Simulation summary

ordered Cd0.8Mg0.2Se0.2Te0.8 (space group I-4m2); PET-OMAD-S (machine-learned potential); formation energy from the elements: -0.50 eV/atom
Au2In3Ir (space group P4/mmm); DFT (LDA) (remark: doubtful: it includes the strain energy of another functional's geometry); formation energy from the elements: -0.05 eV/atom
MoTa2Ti (space group P4/mmm); RPA@r2SCAN (remark: doubtful: it includes the strain energy of another functional's geometry); formation energy from the elements: -0.03 eV/atom
Al2BaMg6 (space group P4/mmm); AM05; formation energy from the elements: -0.06 eV/atom
Pt2SSe5Zr (space group P3m1); DFT (LDA) (remark: doubtful: it includes the strain energy of another functional's geometry); formation energy from the elements: -0.72 eV/atom
NiAs-type MgSe; RPA@r2SCAN; formation energy from the elements: -1.51 eV/atom; vs measured: MgSe (phase not stated): formation enthalpy = -65.2 kcal/mol (298 K)
Ir4As4TeSe3 (space group R3); TPSS (remark: doubtful: it includes the strain energy of another functional's geometry); formation energy from the elements: -0.43 eV/atom
BiSb3Se6 (space group Pm); DFT (LDA) (remark: doubtful: it includes the strain energy of another functional's geometry); formation energy from the elements: -0.26 eV/atom
ClSTb (space group P4/nmm); SevenNet-0 (machine-learned potential); formation energy from the elements: -2.09 eV/atom
AgCaSr2 (space group P4mm); DFT-PBEsol; formation energy from the elements: -0.12 eV/atom
Ga2N4ScY (space group C2/m); DFT-r2SCAN; formation energy from the elements: -1.05 eV/atom
Ba4Se3Sr2Te3 (space group P-1); r2SCAN+rVV10; formation energy from the elements: -2.22 eV/atom